Computed values

InTe [Pm-3m]; PW91; DOS within ~0.2 eV of E_F: 0.670 states/eV per atom; average Fermi velocity: 7.116 10⁵ m/s
PtNi3Ge4 [No. 65], at 6 GPa; PBE; DOS within ~0.2 eV of E_F: 0.456 states/eV per atom